Within DD-r²SCANH, Ba3Sm2WO9 in P-3m1 (remark: 4f levels left out) is found to have a minimum direct energy gap less the fundamental gap with the dielectric-dependent hybrid DD-r²SCANH of 0.07 eV.

Within DD-r²SCANH with spin-orbit coupling, NbCuK2S4 in No. 70 is found to have a minimum direct energy gap less the fundamental gap with the dielectric-dependent hybrid DD-r²SCANH of 0.19 eV.

SnCd2SiP4 in No. 82 was studied in DD-r²SCANH with spin-orbit coupling, where its minimum direct energy gap less the fundamental gap with the dielectric-dependent hybrid DD-r²SCANH equals 0.00 eV.

ErAsO4 in I41/amd was studied in DD-r²SCANH (remark: 4f levels left out), where its minimum direct energy gap less the fundamental gap with the dielectric-dependent hybrid DD-r²SCANH equals 0.00 eV.

Within DD-r²SCANH with spin-orbit coupling, pre-perovskite PbTiO3 in I4/m is found to have a minimum direct energy gap less the fundamental gap with the dielectric-dependent hybrid DD-r²SCANH of 0.00 eV.

Within DD-r²SCANH with spin-orbit coupling, barium zinc oxysulfide in No. 63 is found to have a minimum direct energy gap less the fundamental gap with the dielectric-dependent hybrid DD-r²SCANH of 0.49 eV.

Within DD-r²SCANH with spin-orbit coupling, Mg4CdSe5 in P3m1 is found to have a minimum direct energy gap less the fundamental gap with the dielectric-dependent hybrid DD-r²SCANH of 0.00 eV.

Within DD-r²SCANH with spin-orbit coupling, epsilon-silver vanadium oxide in No. 12 is found to have a minimum direct energy gap less the fundamental gap with the dielectric-dependent hybrid DD-r²SCANH of 0.18 eV.

Within DD-r²SCANH with spin-orbit coupling, KLi2PSe4 in I-42m is found to have a minimum direct energy gap less the fundamental gap with the dielectric-dependent hybrid DD-r²SCANH of 0.00 eV.

Sn3NaK3Se8 in No. 125 was studied in DD-r²SCANH with spin-orbit coupling, where its minimum direct energy gap less the fundamental gap with the dielectric-dependent hybrid DD-r²SCANH equals 0.00 eV.

Within DD-r²SCANH with spin-orbit coupling, LaGeS3 in No. 14 is found to have a minimum direct energy gap less the fundamental gap with the dielectric-dependent hybrid DD-r²SCANH of 0.24 eV.

MgCu2SiSeS3 in No. 8 was studied in DD-r²SCANH with spin-orbit coupling, where its minimum direct energy gap less the fundamental gap with the dielectric-dependent hybrid DD-r²SCANH equals 0.00 eV.

Within DD-r²SCANH with spin-orbit coupling, AgRb2AsS4 in No. 2 is found to have a minimum direct energy gap less the fundamental gap with the dielectric-dependent hybrid DD-r²SCANH of 0.05 eV.

orthorhombic MgSiN2 in Pna21 was studied in DD-r²SCANH, where its minimum direct energy gap less the fundamental gap with the dielectric-dependent hybrid DD-r²SCANH equals 0.45 eV.

Within DD-r²SCANH, alpha-Si3N4 in P31c is found to have a minimum direct energy gap less the fundamental gap with the dielectric-dependent hybrid DD-r²SCANH of 0.07 eV.

Within DD-r²SCANH with spin-orbit coupling, chalcopyrite SnMgSb2 is found to have a minimum direct energy gap less the fundamental gap with the dielectric-dependent hybrid DD-r²SCANH of 0.00 eV.

In6TeO12 in No. 148 was studied in DD-r²SCANH with spin-orbit coupling, where its minimum direct energy gap less the fundamental gap with the dielectric-dependent hybrid DD-r²SCANH equals 0.00 eV.

Within DD-r²SCANH, tricalcium aluminate in No. 139 is found to have a minimum direct energy gap less the fundamental gap with the dielectric-dependent hybrid DD-r²SCANH of 0.15 eV.

HfSnO4 in P2/c was studied in DD-r²SCANH with spin-orbit coupling, where its minimum direct energy gap less the fundamental gap with the dielectric-dependent hybrid DD-r²SCANH equals 0.04 eV.

kesterite-type ZnCu2SiTe4 was studied in DD-r²SCANH with spin-orbit coupling, where its minimum direct energy gap less the fundamental gap with the dielectric-dependent hybrid DD-r²SCANH equals 0.19 eV.

Within DD-r²SCANH with spin-orbit coupling, In2SeS2 in I41md is found to have a minimum direct energy gap less the fundamental gap with the dielectric-dependent hybrid DD-r²SCANH of 0.00 eV.

Na2SnSe2O8 in No. 166 was studied in DD-r²SCANH with spin-orbit coupling, where its minimum direct energy gap less the fundamental gap with the dielectric-dependent hybrid DD-r²SCANH equals 0.59 eV.

Sn3Sr2O8 in No. 186 was studied in DD-r²SCANH with spin-orbit coupling, where its minimum direct energy gap less the fundamental gap with the dielectric-dependent hybrid DD-r²SCANH equals 0.12 eV.

Zn3MgTe4 in No. 121 was studied in DD-r²SCANH with spin-orbit coupling, where its minimum direct energy gap less the fundamental gap with the dielectric-dependent hybrid DD-r²SCANH equals 0.00 eV.